Simulation summary

formula & case & functional & remark & vacuum potential energy step change from the unmodified surface, relative to the deep-slab potential [eV] \\
\hline
hydroxylated α-Al₂O₃(0001) (15.3 nm⁻² bridging OH) with 10.2 nm⁻² of the OH exchanged for Br & 1.37 nm² cell & RPBE//r2SCAN+rVV10 & a rebuilt layer, which a real surface needn't reach & 2.93 \\
4H-SiC(000-1) surface with every top-layer C capped by one H, after 9.2 H per nm² are exchanged for I & 0.98 nm² cell & r2SCAN+rVV10 & on the hexagonally stacked one of this polytype's two terraces; this coverage is unstable against its neighbours, or a lower structure was missed; this method missed its lab check on level shifts & 1.25 \\
Ge(100)-(2×1):Cl (one Cl per dimer atom) with 0.8 O per nm² adsorbed & 1.28 nm² cell & r2SCAN+rVV10 & a rebuilt layer, which a real surface needn't reach; this method missed its lab check on level shifts & 0.06 \\